Simulation summary

We ran HSE06+BSE on MgO₂ [Cmcm] and found that its exciton binding energy (lowest direct state) is 3.251 eV.